Simulation summary

| compound | symmetry | method | interband ε2 (3 eV) | interband ε2 (5 eV) |
|---|---|---|---|---|
| Ti3Cu4Si2 | P-62m | DFT (r2SCAN) | 13 | 10 |